Calculated properties

With harmonic transition-state theory on RPBE//rev-vdW-DF2, we obtain for SiCl$_3$I(a) → SiCl$_2$I(a) + Cl(a) on the (110) face of CsCl-prototype RuSi terminated by both Ru and Si (remark: only an estimate, as no saddle converged; the reactant is unbound in this method, so this means little) a log10 of the forward rate constant in s⁻¹ (200 °C) of 6.8, a log10 of the forward rate constant in s⁻¹ (300 °C) of 7.9 and a log10 of the forward rate constant in s⁻¹ (400 °C) of 8.6.
Calculations on the surface reaction Al(CH$_3$)_ad → Al_ad + CH$_3$_ad on Mo(321) with harmonic transition-state theory on r2SCAN+rVV10//rev-vdW-DF2 (remark: the same calculation in rev-vdW-DF2 missed its lab check on barriers) yield a log10 of the forward rate constant in s⁻¹ (200 °C) of 11.3, a log10 of the forward rate constant in s⁻¹ (300 °C) of 11.5, a log10 of the forward rate constant in s⁻¹ (400 °C) of 11.7 and a log10 of the backward rate constant in s⁻¹ (300 °C, per site at unit coverages) of 7.0.
With harmonic transition-state theory on RPBE//rev-vdW-DF2, we obtain for CH$_2$CC* → CHCC* + H* on Ni/Si-terminated NiSi(111) a log10 of the forward rate constant in s⁻¹ (200 °C) of 4.4, a log10 of the forward rate constant in s⁻¹ (300 °C) of 5.9, a log10 of the forward rate constant in s⁻¹ (400 °C) of 7.0 and a log10 of the backward rate constant in s⁻¹ (300 °C, per site at unit coverages) of 3.3.
Calculations on the reaction Al(CH3CH(CH2)CH3)2(Cp)* → Al(CH3CH(CH2)CH3)(Cp)* + CH3CH(CH2)CH3* on Al-terminated Al3Ti(110) with harmonic transition-state theory on r2SCAN+rVV10//rev-vdW-DF2 (remark: the same calculation in rev-vdW-DF2 missed its lab check on barriers; the path may rise further; only an estimate, as no saddle converged) yield a log10 of the forward rate constant in s⁻¹ (200 °C) of 4.8, a log10 of the forward rate constant in s⁻¹ (300 °C) of 6.2, a log10 of the forward rate constant in s⁻¹ (400 °C) of 7.1, a log10 of the backward rate constant in s⁻¹ (300 °C, per site at unit coverages) of -0.5 and a log10 of the reaction probability per collision from the gas (300 °C) of -5.4.
Calculations on Al(CH3CH(CH2)CH3)Cl2* → AlCl2* + CH3CH(CH2)CH3* over the Al/Sc-terminated Al3Sc (111) surface with harmonic transition-state theory on rev-vdW-DF2 (remark: this method missed its lab check on barriers) yield a log10 of the forward rate constant in s⁻¹ (200 °C) of 3.2, a log10 of the forward rate constant in s⁻¹ (300 °C) of 4.9, a log10 of the forward rate constant in s⁻¹ (400 °C) of 6.0, a log10 of the backward rate constant in s⁻¹ (300 °C, per site at unit coverages) of 7.1 and a log10 of the reaction probability per collision from the gas (300 °C) of 0.0.
Calculations on RhO(chd)* → RhO* + chd* on the Rh(211) surface (chd: 1,3-cyclohexadiene) with harmonic transition-state theory on RPBE//rev-vdW-DF2 (remark: the barrier may be too low, as DFT didn't follow the whole path) yield a log10 of the forward rate constant in s⁻¹ (200 °C) of 11.0, a log10 of the forward rate constant in s⁻¹ (300 °C) of 11.3, a log10 of the forward rate constant in s⁻¹ (400 °C) of 11.5 and a log10 of the backward rate constant in s⁻¹ (300 °C, per site at unit coverages) of 5.6.
Calculations on the reaction Ni(CH3N(CH3)CH2C(CH3)O)(dmap)* → Ni(dmap)* + CH3N(CH3)CH2C(CH3)O* on Ni-terminated δ-Ni2Si(100) (axes b < a < c) (dmap: 1-dimethylamino-2-propoxide) with harmonic transition-state theory on optB88-vdW//rev-vdW-DF2 (remark: the same calculation in rev-vdW-DF2 missed its lab check on barriers; the surface itself rearranges; the barrier may be too low, as DFT didn't follow the whole path; the barrier may be far too high, as the path may not begin at the reactant's lowest pose) yield a log10 of the forward rate constant in s⁻¹ (200 °C) of 9.3, a log10 of the forward rate constant in s⁻¹ (300 °C) of 10.0, a log10 of the forward rate constant in s⁻¹ (400 °C) of 10.4 and a log10 of the backward rate constant in s⁻¹ (300 °C, per site at unit coverages) of 3.8.
Calculations on scission of surface-bound Si(CH3)(OH) into surface-bound SiCH3 and OH on Ru(0001) with harmonic transition-state theory on r2SCAN+rVV10//rev-vdW-DF2 (remark: the same calculation in rev-vdW-DF2 missed its lab check on barriers) yield a log10 of the forward rate constant in s⁻¹ (200 °C) of 5.2, a log10 of the forward rate constant in s⁻¹ (300 °C) of 6.6, a log10 of the forward rate constant in s⁻¹ (400 °C) of 7.5 and a log10 of the backward rate constant in s⁻¹ (300 °C, per site at unit coverages) of 7.3.
Calculations on the reaction CH3CH* → CH3C* + H* on Co(0001) with harmonic transition-state theory on r2SCAN+rVV10//rev-vdW-DF2 (remark: the same calculation in rev-vdW-DF2 missed its lab check on barriers) yield a log10 of the forward rate constant in s⁻¹ (200 °C) of 11.4, a log10 of the forward rate constant in s⁻¹ (300 °C) of 11.7, a log10 of the forward rate constant in s⁻¹ (400 °C) of 11.9 and a log10 of the backward rate constant in s⁻¹ (300 °C, per site at unit coverages) of 6.6.
Calculations on the reaction SiBr* → Br* + Si* on Si-terminated HfSi(210) (axes b < c < a) with harmonic transition-state theory on rev-vdW-DF2 (remark: this method missed its lab check on barriers) yield a log10 of the forward rate constant in s⁻¹ (200 °C) of 11.6, a log10 of the forward rate constant in s⁻¹ (300 °C) of 11.8, a log10 of the forward rate constant in s⁻¹ (400 °C) of 11.9 and a log10 of the backward rate constant in s⁻¹ (300 °C, per site at unit coverages) of 7.8.
With harmonic transition-state theory on r2SCAN+rVV10//rev-vdW-DF2, we obtain for the reaction Ir(C2H4)(acac)* → Ir(acac)* + C2H4* on Ir(211) (acac: acetylacetonate) (remark: the same calculation in rev-vdW-DF2 missed its lab check on barriers; DFT didn't follow the whole path) a log10 of the forward rate constant in s⁻¹ (200 °C) of 10.3, a log10 of the forward rate constant in s⁻¹ (300 °C) of 10.6, a log10 of the forward rate constant in s⁻¹ (400 °C) of 10.9 and a log10 of the backward rate constant in s⁻¹ (300 °C, per site at unit coverages) of 7.6.
Calculations on the reaction Mo(NH2)F2* → MoF2* + NH2* on Mo/N-terminated β-Mo2N(001) with harmonic transition-state theory on r2SCAN+rVV10//rev-vdW-DF2 (remark: the same calculation in rev-vdW-DF2 missed its lab check on barriers) yield a log10 of the forward rate constant in s⁻¹ (200 °C) of 3.7, a log10 of the forward rate constant in s⁻¹ (300 °C) of 5.3, a log10 of the forward rate constant in s⁻¹ (400 °C) of 6.4 and a log10 of the backward rate constant in s⁻¹ (300 °C, per site at unit coverages) of 8.7.
Calculations on the elementary step MoF$_5$* + * → MoF$_4$* + F* on Mo$_5$Si$_3$(110) with Si termination with harmonic transition-state theory on r2SCAN+rVV10//rev-vdW-DF2 (remark: the same calculation in rev-vdW-DF2 missed its lab check on barriers; it probably has a faster way to split) yield a log10 of the forward rate constant in s⁻¹ (200 °C) of 12.1, a log10 of the forward rate constant in s⁻¹ (300 °C) of 12.2, a log10 of the forward rate constant in s⁻¹ (400 °C) of 12.3, a log10 of the backward rate constant in s⁻¹ (300 °C, per site at unit coverages) of 10.9 and a log10 of the reaction probability per collision from the gas (300 °C) of 0.0.
With harmonic transition-state theory on RPBE//rev-vdW-DF2, we obtain for the surface reaction AlH(CH$_3$)$_2$Cl* + TiCl$_3$* → Ti(CH$_3$)Cl$_3$* + AlH(CH$_3$)Cl* on the Al-terminated γ-TiAl(110) surface (remark: a bond is so stretched that an adsorbate may be little more than its pieces; may include the slab's own magnetism) a log10 of the forward rate constant in s⁻¹ (200 °C, per site at unit coverages) of 2.5, a log10 of the forward rate constant in s⁻¹ (300 °C, per site at unit coverages) of 4.2 and a log10 of the forward rate constant in s⁻¹ (400 °C, per site at unit coverages) of 5.4.
Calculations on the Co(C$_2$H$_5$)Cl + H → CoCl + C$_2$H$_6$ reaction with all species adsorbed on Al/Co-terminated CoAl(110) with harmonic transition-state theory on RPBE//rev-vdW-DF2 (remark: the program warned about an electronic state; only an estimate, as no saddle converged) yield a log10 of the forward rate constant in s⁻¹ (200 °C, per site at unit coverages) of 10.1, a log10 of the forward rate constant in s⁻¹ (300 °C, per site at unit coverages) of 10.7, a log10 of the forward rate constant in s⁻¹ (400 °C, per site at unit coverages) of 11.1 and a log10 of the backward rate constant in s⁻¹ (300 °C, per site at unit coverages) of 6.0.
With harmonic transition-state theory on optB88-vdW//rev-vdW-DF2, we obtain for the surface reaction Ti(HBr)(NH$_2$)_ads → Ti(NH$_2$)_ads + HBr_ads at the N/Ti-terminated (100) surface of TiN (remark: the same calculation in rev-vdW-DF2 missed its lab check on barriers; freeing the products takes more than this barrier; a reactant or product has no intact minimum) a log10 of the forward rate constant in s⁻¹ (200 °C) of 6.8, a log10 of the forward rate constant in s⁻¹ (300 °C) of 7.8 and a log10 of the forward rate constant in s⁻¹ (400 °C) of 8.5.
Calculations on the dissociation of adsorbed SiH$_2$F into adsorbed SiHF and adsorbed H on the Si-terminated (021) surface of C49-TiSi$_2$ (indexed with a < c < b) with harmonic transition-state theory on rev-vdW-DF2 (remark: this method missed its lab check on barriers; the surface itself rearranges) yield a log10 of the forward rate constant in s⁻¹ (200 °C) of 8.8, a log10 of the forward rate constant in s⁻¹ (300 °C) of 9.4, a log10 of the forward rate constant in s⁻¹ (400 °C) of 9.9 and a log10 of the backward rate constant in s⁻¹ (300 °C, per site at unit coverages) of 8.0.
Calculations on the reaction CH2CCH* → CH2* + CHC* on Si-terminated NiSi2(111) with harmonic transition-state theory on rev-vdW-DF2 (remark: this method missed its lab check on barriers) yield a log10 of the forward rate constant in s⁻¹ (200 °C) of -8.2, a log10 of the forward rate constant in s⁻¹ (300 °C) of -4.3, a log10 of the forward rate constant in s⁻¹ (400 °C) of -1.5 and a log10 of the backward rate constant in s⁻¹ (300 °C, per site at unit coverages) of 4.2.
Calculations on the elementary step Ta(CH$_3$)$_3$(NH$_3$)Cl$_2$(ad) → Ta(CH$_3$)$_2$(NH$_3$)Cl$_2$(ad) + CH$_3$(ad) on ε-TaN(10-11) terminated by N atoms with harmonic transition-state theory on rev-vdW-DF2 (remark: this method missed its lab check on barriers; the barrier may be far too high, as the path may not begin at the reactant's lowest pose) yield a log10 of the forward rate constant in s⁻¹ (200 °C) of 6.9, a log10 of the forward rate constant in s⁻¹ (300 °C) of 8.1, a log10 of the forward rate constant in s⁻¹ (400 °C) of 8.9 and a log10 of the backward rate constant in s⁻¹ (300 °C, per site at unit coverages) of -6.0.
Calculations on the elementary step SiH$_2$N(CH$_3$)$_2$* + * → SiHN(CH$_3$)$_2$* + H* on Mo$_3$Si(110) with Si termination with harmonic transition-state theory on rev-vdW-DF2 (remark: this method missed its lab check on barriers) yield a log10 of the forward rate constant in s⁻¹ (200 °C) of 9.4, a log10 of the forward rate constant in s⁻¹ (300 °C) of 10.1 and a log10 of the forward rate constant in s⁻¹ (400 °C) of 10.6.
Calculations on the reaction MoO2Br2* + SiCl3* → MoO2Br* + SiBrCl3* on Si-terminated tetragonal MoSi2(112) with harmonic transition-state theory on r2SCAN+rVV10//rev-vdW-DF2 (remark: the same calculation in rev-vdW-DF2 missed its lab check on barriers; further bonds break past the saddle) yield a log10 of the forward rate constant in s⁻¹ (200 °C, per site at unit coverages) of 2.5, a log10 of the forward rate constant in s⁻¹ (300 °C, per site at unit coverages) of 4.3 and a log10 of the forward rate constant in s⁻¹ (400 °C, per site at unit coverages) of 5.5.
With harmonic transition-state theory on r2SCAN+rVV10//rev-vdW-DF2, we obtain for the reaction between adsorbed Si$_3$H$_8$ and one chlorine adatom yielding surface-bound SiH$_3$SiH$_2$SiH$_2$ and HCl on the Si-terminated (011) face of IrSi (axes chosen so that b < a < c) (remark: the same calculation in rev-vdW-DF2 missed its lab check on barriers; only an estimate, as no saddle converged; further bonds break past the saddle) a log10 of the forward rate constant in s⁻¹ (200 °C, per site at unit coverages) of 10.6, a log10 of the forward rate constant in s⁻¹ (300 °C, per site at unit coverages) of 10.8 and a log10 of the forward rate constant in s⁻¹ (400 °C, per site at unit coverages) of 11.0.
Calculations on the reaction Al(dmap)I* → Al(dmap)* + I* on Al/Ni-terminated NiAl(110) (dmap: 1-dimethylamino-2-propoxide) with harmonic transition-state theory on rev-vdW-DF2 (remark: this method missed its lab check on barriers) yield a log10 of the forward rate constant in s⁻¹ (200 °C) of 9.0, a log10 of the forward rate constant in s⁻¹ (300 °C) of 9.7, a log10 of the forward rate constant in s⁻¹ (400 °C) of 10.2 and a log10 of the backward rate constant in s⁻¹ (300 °C, per site at unit coverages) of 11.2.
With harmonic transition-state theory on RPBE//rev-vdW-DF2, we obtain for the reaction W((CH3)3CN)2(N(CH3)2)2* + O* → W((CH3)3CN)2(CH3NCH2)(N(CH3)2)* + OH* on W(110) a log10 of the forward rate constant in s⁻¹ (200 °C, per site at unit coverages) of -7.3, a log10 of the forward rate constant in s⁻¹ (300 °C, per site at unit coverages) of -3.8, a log10 of the forward rate constant in s⁻¹ (400 °C, per site at unit coverages) of -1.3 and a log10 of the backward rate constant in s⁻¹ (300 °C, per site at unit coverages) of -2.3.